* WVO4 in No. 13: r2SCAN+U volumetric mass density 7.40 g/cm3
* SnRbSb in No. 186, temperature: 600, bands: hse06, carriers: electrons, doping: 19: phonons at Γ and the response to a field (r2SCAN) low-frequency dielectric constant used as input to AMSET 12.0, effective polar-optical-phonon (POP) energy 12 meV
* NbTi2MgN4 in No. 65: r2SCAN meta-GGA net magnetic moment μ 0.00 μ_B/atom
* stannite SnCdCu2S4 in No. 121: r2SCAN+rVV10 bulk modulus K 75 GPa
* CsCl2F in No. 160: HSE06 hybrid DFT computed min. direct gap 4.60 eV
* CdGe8S in No. 160, (10-14) surface plane: r2SCAN meta-GGA specific surface energy 0.94 J m⁻²
* SbTe4 in No. 11: rev-vdW-DF2 ΔEf -0.02 eV atom⁻¹
* SrCs3SiSe2S2I in No. 14: r2SCAN meta-GGA bulk modulus K 14 GPa
* SnCs2O3 in No. 63, (311) surface plane: r2SCAN meta-GGA specific surface energy 0.40 J m⁻²
* GaFe7Te8 in No. 5: r2SCAN meta-GGA volume per atom 26.9 Å^3/atom
* ScGeO in No. 129, (102) surface plane: DFT (PBEsol) specific surface energy 1.03 J m⁻²
* Ti3PbO7 in No. 11, (001) surface plane: r2SCAN meta-GGA VBM depth below vacuum 5.74 eV
* Pt7Ni3 in No. 12, (11-2) surface plane: r2SCAN meta-GGA specific surface energy 1.69 J m⁻²
* AlLuO3 in No. 206: r2SCAN meta-GGA shear modulus 94 GPa, Young's modulus E 241 GPa
* InGeSbTe4 in No. 62: r2SCAN meta-GGA ΔEf -0.18 eV atom⁻¹
* Ru2SrAs2 in No. 139: r2SCAN meta-GGA volumetric mass density 7.34 g/cm3, E_compound − E_competing phases -117 meV atom⁻¹, cohesive energy per atom 4.79 eV atom⁻¹, density of states at the Fermi level 0.33 per eV per atom